DFT results

## monoclinic KClO3, (001) surface plane
band alignment in G0W0 (on r2SCAN's bands) results
ionization energy (G0W0): 8.77 eV
G0W0 electron affinity of the most stable surface: -0.71 eV

## GaIn3As4 at −1.6% strain
golden rule with model ε(q) on k·p from HSE with spin-orbit coupling, exact exchange interpolated by composition results
log10 of the direct hole Auger coefficient C_p: -27.48 cm⁶/s

## Al-doped 4H-SiC (10^20.2 cm⁻³) grown at 2000 °C with an anion share of 1
VASP (PBEsol) results
log₁₀(p/cm⁻³): 19.77
acceptor depth: 0.160 eV
log10(compensating charge concentration [cm^-3]): 16.11
chemical potential excess over saturation: -0.329 eV

## CaMg2Al20 (P4/nmm), compare: mixture
RPBE against the same mixture results
energy above the competing-phase mixture (RPBE): 23 meV atom⁻¹